With GGA-PBEsol, we obtain for an Y4Zn3Al(10-10) slab (R-3m) (7.2 Å slab) a density of states within about 0.2 eV of the Fermi level of 1.060 states/eV per atom.

Calculations on the (100) surface of Au2Cu8Si (C2/m) (19.0 Å film) with LDA (remark: doubtful) yield a density of states within about 0.2 eV of the Fermi level of 0.281 states/eV per atom.